Calculated properties

gas-phase reaction Sc(MeCp)3 → Sc(cyclo[C(CH2)CHCHCHCH])(MeCp) + cyclo[C(CH3)CHCH2CHCH]
functional: transition-state theory on CCSD(T)//PBE0-D3(BJ) with Lindemann falloff
remark: the same calculation in ωB97M-V missed its lab check on main-group rates; the saddle lies below the separated products; a bond opens before this saddle, over an unknown barrier
log10 of the upper-bound rate coefficient in s⁻¹ (300 °C, 100 Pa N2 buffer gas): -4.1

the 180° domain wall on (10-10) in wurtzite Al0.870Sc0.130N, the zigzag inversion boundary IDB*, one random arrangement of 216 sites
functional: r²SCAN+rVV10
remark: not checked against measurements
domain wall formation energy (DWE): 210 mJ/m²
mean E_b for domain wall motion by one step, wall kept flat: 504 mJ/m²

S–Ar pair (neutral atoms, isolated), lowest-energy spin-unrestricted solution found
functional: scalar-relativistic Hartree-Fock
remark: unlike r2SCAN's
number of unpaired electrons (n_α − n_β) at r = 2.2 Å: 2

hydrolysis of the Si–Ge bond in the SiGe cluster model Si(GeH3)F2-GeH3 by H2O in aqueous solution, associative pathway in pure water, 3 extra explicit H2O
functional: ωB97M-V/C-PCM//B3LYP-D4
remark: this method missed its lab check; in ωB97M-V/SMD it lies below a neighboring minimum, so is no barrier from that side
Gibbs energy ΔG of transition state 3 (involving 2 hydrogen transfers) at 25 °C referenced to the reactants at infinite separation: 50.9 kJ mol⁻¹

an isolated pair of neutral Co and Ba atoms, lowest electronic state found, head-on collision, by centre-of-mass energy
functional: scalar-relativistic r²SCAN
remark: not checked against measurements; r2SCAN's free Co atom has a configuration that isn't the lowest in CCSD(T)
classical turning point at 1 eV: 1.732 Å
classical turning point at 3 eV: 1.650 Å
classical turning point at 10 eV: 1.497 Å
classical turning point at 30 eV: 1.306 Å
classical turning point at 100 eV: 1.070 Å

CuAl2 (I4/mcm), C migration by the interstitial mechanism
functional: PBEsol on rescaled r²SCAN geometries
remark: not checked against measurements
migration energy E_m along [001] excluding zero-point energy: 0.73 eV
ZPE-corrected migration barrier in the [001] direction (ZPE from r2SCAN): 0.69 eV

non-crystalline Si3N4 with 4.3 surface NH2 and 4.3 surface NH per square nanometer, reaction Mo(CO)6 → MoC6O6(NH2)* (in which the surface's Si-N bond parts, with what it took from the surface in brackets) at a full inhibitor layer of butylamine (bound by BuNH2 → C4H11N*; 1.7 per nm²), less one molecule per cell,, supercell area 1.16 nm², p_gas = 10 Pa
functional: transition-state theory on rev-vdW-DF2//r²SCAN+rVV10
remark: not checked against measurements; its edge-sharing tetrahedra may be unusually reactive; one patch of a glass that a learned potential made; the slab has a lower form; with estimated vibrations
log10 of the first-order rate constant for reaction of the adsorbed species, in s⁻¹, at 250 °C: 0.1

gas-phase dissociative electron attachment e⁻ + Cu(OH)(Me-amd) → Cu(Me-amd)⁻ (rearranged) + OH, Me-amd: N,N'-dimethylacetamidinato
functional: ωB97M-V//ωB97X-D3(BJ)
remark: not checked against measurements; the double hybrid and the other functionals disagree
0 K thermochemical limit for the reaction: 2.36 eV